Task: estimate the optB88-vdW//rev-vdW-DF2 result for the reaction Ru(EtCp)(dmpd)* → Ru(EtCp)* + dmpd* on Ru(10-15) precovered with 5.9 NH per nm² (1.69 nm² cell, dmpd: 2,4-dimethylpentadienyl) (remark: the same calculation in rev-vdW-DF2 missed its lab check on clean surfaces' barriers; the layer rearranges into a higher form than its reference, and a lower one may exist; the search may have missed a lower arrangement of the layer; the clean surface was searched harder than the layer).
Answer: coverage-induced shift of the transition-state energy from its clean-surface value, both relative to the gas phase 2.59 eV

Task: estimate the RPBE//rev-vdW-DF2 result for the reaction Rh(MeCp)(chd)* → Rh(chd)* + (MeCp)* on Rh(111) precovered with 7.6 CO per nm² (1.57 nm² cell, chd: 1,3-cyclohexadiene) (remark: the clean surface's value is doubtful; the saddle is mainly another motion than the bond's breaking).
Answer: coverage-induced shift of the transition-state energy from its clean-surface value, both relative to the gas phase 0.41 eV

Q: What does optB88-vdW//rev-vdW-DF2 give for MoCl₅* dissociation to MoCl₄* + Cl* on CH₃/Mo(321) with 7.2 CH₃ species/nm² (surface cell area 1.11 nm²) (remark: the same calculation in rev-vdW-DF2 missed its lab check on clean surfaces' barriers; the layer rearranges into a higher form than its reference, and a lower one may exist; the search may have missed a lower arrangement of the layer; the clean surface's value is doubtful)?
A: The coverage-induced shift of the transition-state energy from its clean-surface value, both relative to the gas phase is 4.61 eV.

Q: What does RPBE//rev-vdW-DF2 give for the reaction Co(acac)3* → Co(CH3C(O)CHC(CH2)O)(acac)2* + H* on Si-terminated CoSi2(111) precovered with 16.1 Si per nm² (1.49 nm² cell, acac: acetylacetonate) (remark: it binds differently on the clean surface)?
A: The coverage-induced shift of the transition-state energy from its clean-surface value, both relative to the gas phase is 0.87 eV.

Task: estimate the rev-vdW-DF2 result for the reaction of adsorbed H₂O with adsorbed oxygen to form 2 adsorbed OH on Ir(211) carrying 9.1 preadsorbed O atoms per nm² (surface cell area 1.09 nm²) (remark: this method missed its lab check on clean surfaces' barriers; the layer has a lower arrangement that the search missed; the layer rearranges into a higher form than its reference, and a lower one may exist; the search may have missed a lower arrangement of the layer).
Answer: coverage-induced shift of the transition-state energy from its clean-surface value, both relative to the gas phase 1.12 eV

Task: estimate the RPBE//rev-vdW-DF2 result for the reaction Ta(CH3)3Cl2* → Ta(CH3)2Cl2* + CH3* on Al-terminated Al3Ta(110) precovered with 17.9 Ta per nm² (1.4 nm² cell) (remark: it binds differently on the clean surface; DFT didn't follow the whole path; the clean surface's value is doubtful; further bonds break past the saddle).
Answer: coverage-induced shift of the transition-state energy from its clean-surface value, both relative to the gas phase -4.23 eV

Q: What does r2SCAN+rVV10//rev-vdW-DF2 give for the reaction MoI4* + H* → MoI3* + HI* on Si-terminated tetragonal MoSi2(112) precovered with 7.3 H per nm² (1.24 nm² cell) (remark: the same calculation in rev-vdW-DF2 missed its lab check on clean surfaces' barriers; the surface itself rearranges; the layer rearranges into a higher form than its reference, and a lower one may exist; the clean surface was searched harder than the layer; only an estimate, as no saddle converged)?
A: The coverage-induced shift of the transition-state energy from its clean-surface value, both relative to the gas phase is 1.69 eV.